At the HISS level, N on O's site with added H near the interface of amorphous Al2O3 on bixbyite In2O3(001) (7.2 Å into the bixbyite In2O3 from interface 1) (remark: one site in one model; a metastable level in HSE06; the passivant doesn't stay bonded at the defect; a nearby site is lower; a lower state of another sort isn't counted; includes a wider rearrangement of the stack; an unsure charge correction; its depth differs with its charge; the same calculation in HSE06 missed its lab check) shows a thermodynamic charge transition level ε(+5/+4) above the valence-band maximum of bixbyite In2O3 of 2.40 eV.